revPBE gives layered perovskite distrontium ruthenate (-1.6% biaxial strain in the (001) plane) a DOS near E_F (about ±0.2 eV) of 0.453 states/eV per atom and a maximum spin magnetic moment on a single atom of 0.000 μB.
GGA-PBEsol predicts that ordered Mg₀.₅Zn₀.₅O [Cm, #8] (-3% biaxial strain in the (001) plane, other dimensions held) has a mean nearest-neighbour distance of 1.929 Å, a shortest O nearest-neighbour distance of 1.919 Å and a longest O–neighbour distance in the first coordination sphere of 1.952 Å.
MACE-MPA-0 (machine-learned potential) gives Co₄NbTi [F-43m, #216] an atomic volume of 12.7 Å³/atom.
GGA-PBE predicts that HfO₆RuSr₂ [P4/mcc, #124] (+1.2% biaxial strain in the (001) plane) has a mean biaxial stress (tension positive) of 3.662 GPa.